Simulation summary

ferroelectric orthorhombic HfO$_{2}$, Ti–vacancy defect pair ($\mathrm{Ti_{Hf}}$–$\mathrm{V_{O}}$), charge -1, spin 1/2, on the O site with 4 Hf at a mean 2.18 Å, about C1 symmetry, nucleus: Hf with 6 O at 2.04 to 2.21 Å, 3.35 Å from the atom with the most spin; PBEsol on HSE06 geometries (remark: hardly checked against measurements for such a metal; the electron may be partly the host's own; the isotropic part lacks core polarization); ¹⁷⁷Hf isotropic hyperfine parameter a$_{iso}$ 2.91 MHz; ¹⁷⁷Hf anisotropic hyperfine parameter b (A∥ = a + 2b) 1.52 MHz
wurtzite AlN with Mg on 8.33% of the cation sites and Zr on 8.33% of the cation sites, (0001) film at -1% biaxial strain, one quasi-random Al40Mg4Zr4N48 cell, uniform polarization reversal through the layered hexagonal structure; DFT (r2SCAN) (remark: not checked against measurements); activation barrier for ferroelectric switching 399.5 meV per formula unit; energy difference between the reversed and initial states at fixed dopant positions 4.7 meV per formula unit; spontaneous polarization P$_{s}$ (half the switched charge along c) 129.1 μC cm⁻²
the gas-phase ligand exchange Ti(C2H5)F3 + Zn(C2H5)2 → Ti(C2H5)2F2 + Zn(C2H5)F; ωB97X-D3(BJ); interatomic distance R(Ti-C) of the newly created bond in the first product 2.05 Å; Mayer bond order of the new Ti-C bond in the first product 1.07; Hirshfeld atomic charge of titanium in product 1 0.63 e; interatomic distance R(Zn-F) of the newly created bond in the second product 1.76 Å; Mayer's bond order for the new zinc-fluorine bond in the second-listed product 0.79; q$_{Hirshfeld}$(Zn) in product 2 0.56 e
Si(110) slab with H atoms on the remaining surface sites, band of the Si-H stretch of SiH bonded to three Si (2 modes per cell) at the reacting site before the step Br* + H* → HBr(g) (at two bonded surface atoms (Ge-Br and Ge-H)), cell covering 1.3 square nanometres; r²SCAN+rVV10; avg. bond length (stretching bonds) 1.489 Å; k$_{∥}$ (Cartesian, interatomic, along the bond) 16.3 eV/Å²
thermal ALD of Ir on Ir(111) from Ir(hfac)(CO)2, then O2, doses: 10 Pa for 2 s then 100 Pa for 10 s, with 5 s purges, hfac: hexafluoroacetylacetonate; a mean-field microkinetic model on rev-vdW-DF2 (worse than guessing on published processes) (remark: this model missed its lab check; the model has no sink for the precursor's carbon, so any that stays limits growth; rests on which adsorbates are assumed to crowd each other; the precursor may go on decomposing, so the real window may end far lower); ALD window lower temperature limit, 50–400 °C scan 250 °C
clean Ta(110) surface, surface Ta atom (bonded to 10 Ta, and to C of the adsorbate; level with the adsorbate-free surface's top heavy atom) beside the adsorbed product of the step AlMe2* → AlMe* + Me* (earlier: AlMe3 monomer dissociates at its bond to Me), coverage 0.81 × 10¹⁴ cm⁻²; r²SCAN+rVV10 (remark: the product may have lower forms); smallest bond length d(Ta–Ta) 2.79 Å; maximum bond distance r$_{max}$(Ta–Ta) 3.32 Å; distance from surface Ta to the bonded C atom of the adsorbate 2.39 Å
Si$_{3}$Ge (space group P-4m2) in which Zn replaces 6.25% of the Ge atoms (7.5×10²⁰ cm⁻³), neutral dopants arranged periodically in an ordered alloy, fixed undoped r2SCAN cell, without spin-orbit interaction; DFT (r2SCAN) (remark: not checked against measurements); E$_{VBM}$ − E$_{F}$ (pristine host, rigid bands, equal hole concentration) 0.430 eV; DOS at the Fermi level in the rigid-band approximation (undoped host, same hole density) 5.9e+21 per eV per cm³
sapphire (Al$_{2}$O$_{3}$), Al-site Tc ($\mathrm{Tc_{Al}}$), charge +3, spin 1/2, about C1 symmetry, nucleus: O with 1 Tc at 1.84 Å and 3 Al at 1.93 to 2.16 Å, 1.84 Å from the atom with the most spin; r²SCAN on HSE06 geometries; oxygen-17 quadrupole coupling constant (QCC) -2.71 MHz; site spin magnetisation (Voronoi-cell integration) 0.070 electrons